PBEsol run on SnSi3CGe3 (Pmm2), neutral C vacancy, 32-atom cell finished: D(E) averaged from about 0.4 eV below to about 0.4 eV above EF = 0.265 states/eV per atom
r²SCAN-L run on Mg1 Pt1 Sc1 (Pnma), neutral Sc on the Mg site (Sc_{Mg}), supercell size: 24 atoms finished: D(E) averaged from about 0.4 eV below to about 0.4 eV above EF = 0.732 states/eV per atom
r2SCAN run on Cu3 Fe1 Ni2 Pd1 (P1) finished: D(E) averaged from about 0.4 eV below to about 0.4 eV above EF = 0.662 states/eV per atom, spin polarisation of the electronic states near the Fermi level = -53.08 %, largest local spin magnetic moment μ_spin = 3.243 Bohr magnetons, mixing enthalpy with respect to P-1 PdCu4Ni2 and P-1 PdFe4Ni2 = 5.471 meV/atom
PBEsol run on Fe1 Ni1 O4 Sn1 (Imma), neutral Ni on the Sn site (Ni_{Sn}), supercell size: 28 atoms finished: D(E) averaged from about 0.4 eV below to about 0.4 eV above EF = 0.443 states/eV per atom, spin polarisation of the electronic states near the Fermi level = -66.50 %, largest local spin magnetic moment μ_spin = 3.455 Bohr magnetons